At the DFT-LDA level, Sn3PtS8 (space group P-3m1) shows a volume of 20 Å³/atom.

According to r2SCAN+rVV10, HfW3S4O4 (space group Cmmm, no. 65) has a density of states within about 0.4 eV of the Fermi level of 0.362 states/eV per atom.

At the DFT (PBEsol) level, Y2AlCoO6 (space group P-6m2, no. 187) (in the Y2MnCoO6 lattice) shows a theoretical band gap of 0.0 eV.

According to DFT (r2SCAN), Ni4GeSi3 (space group R3, no. 146) ((0001) biaxial strain, ε = +1%) has a density of states within about 0.2 eV of the Fermi level of 0.317 states/eV per atom, an energy relative to the unstrained cell of 1.892 meV/atom and a mean in-plane stress, positive in tension of 2.577 GPa.